Calculated properties

A complex of interstitial hydrogen and a boron vacancy in cubic BN (ground-state structure at each charge state q) was studied in DD-r²SCAN (remark: not checked against measurements), where its minimum principal component of the elastic dipole tensor, charge state -1, Fermi level at the valence band maximum (positive for expansion) equals 3.0 eV, its intermediate principal value of the elastic dipole tensor (positive = expansive) for charge state -1, Fermi level at the VBM equals 5.6 eV and its P$_{1}$ in the -1 charge state for E$_{F}$ = E$_{v}$ (elastic dipole principal values ordered P$_{1}$ ≥ P$_{2}$ ≥ P$_{3}$, positive for dilatation of the crystal) equals 10.0 eV. A calcium dopant on a carbon site in 3C-SiC in F-43m, no. 216 (q = +3, S = 1/2, Ca relaxed off-site, no electron-phonon scattering, defect density 1e20 cm⁻³) was studied in PBEsol (partly with r²SCAN force constants) + T-matrix and Boltzmann transport (remark: the same calculation in r2SCAN missed its lab check on dopants that give free carriers; leaves out scattering by the defect's spin or reorientation; may not be converged in the phonon mesh; from a small supercell, whose images affect the defect strongly), where its lattice thermal conductivity at 300 K with defect scattering from the mass difference only equals 322 W/m-K. the reaction HfCl(NH$_{2}$)(g) → Hf(NH$_{2}$)(g) + Cl(g) was studied in ωB97M-V//ωB97X-D3(BJ) (remark: not checked against measurements; the spin-orbit correction may lower a closed shell slightly too much), where its bond dissociation energy at 0 K equals 5.21 eV. Si–N bond cleavage in the silicon nitride cluster model Si(NH$_{2}$)$_{3}$-NH$_{2}$ by HF with H$_{3}$PO$_{4}$ in aqueous solution (3 more waters included explicitly, 1 mol dm⁻³ etchant with its components already associated, proceeds associatively, not by the lowest path found) was studied in LC-ωPBE-D3(BJ)/SMD//B3LYP-D4 (remark: this method missed its lab check; ωB97M-V's Si-N barriers are far below those from measured etch rates), where its effective activation Gibbs energy at 25 °C (maximum rise above the lowest preceding minimum, reactants included) equals 115.2 kJ mol⁻¹. Within r2SCAN, an In atom (bonded to 5 O; 2.78 Å from the defect) at interstitial H (charge -1; as a hydroxyl; nearest metals In at 2.6 Å, In at 2.7 Å, In at 2.8 Å, In at 2.9 Å and In at 2.9 Å) in amorphous In-Zn-O with In:Zn = 5:1 (remark: such values missed their lab check, which had only other elements; a learned potential made the glass; it may ionize in a larger cell; metals trap two of the electrons, and in HSE06 such forms are almost never as stable as charge +1; includes a lasting rearrangement of the glass) is found to have a C_Q (e²qQ/h) of ¹¹⁵In of -175 MHz and a η$_{Q}$ of 0.08. Within scalar-relativistic PBE0, an isolated pair of neutral Ag and La atoms (lowest electronic state found, head-on collision, by centre-of-mass energy) (remark: not checked against measurements) is found to have an apsis of the collision at 1 eV of 2.142 Å, an apsis of the collision at 3 eV of 1.994 Å, an apsis of the collision at 10 eV of 1.748 Å, an apsis of the collision at 30 eV of 1.495 Å, an apsis of the collision at 100 eV of 1.216 Å and an apsis of the collision at 300 eV of 0.980 Å. Within r²SCAN + Boltzmann transport, the titanium silicide Ti$_{5}$Si$_{3}$ in P6$_{3}$/mcm, no. 193 (remark: this method missed its lab check) is found to have a phonon-limited electrical resistivity along a at 673 K of 165 μΩ-cm, a c-axis phonon-limited resistivity at 673 K of 78.3 μΩ-cm and a direction-averaged phonon-limited resistivity at 673 K of 120 μΩ-cm. A surface Ir atom (bonded to 9 Ir, and to Al of the adsorbate; 1.2 Å below the adsorbate-free surface's top heavy atom) beside reacted AlMeCl2 (split into AlCl2 (on Ir and O) and CH3 (on O)) on (111) surface of iridium with 25% of its fcc hollows occupied by oxygen in a 2×2 superstructure (coverage 0.98 × 10¹⁴ cm⁻²) was studied in r²SCAN on r²SCAN+rVV10 geometries (remark: other products may be lower), where its Bader charge on Ir in the ground state equals -0.61 e and its Ir Bader charge (core-hole state, incl. hole charge) equals -0.72 e.